Simulation summary

- LaAgO₂ [R3̄m], (112̄0) surface plane, slab thickness = 7.7 Å: PBE ionization potential 4.31 eV
- rock-salt SrTe, (110) surface plane, slab thickness = 7.0 Å: PW91 ionization potential 3.80 eV
- PbSnO2 [P4mm], sheet, 2 layers: r2SCAN (remark: doubtful) ionization potential 5.76 eV
- HfS₂, 2D sheet: r2SCAN ionization potential 6.73 eV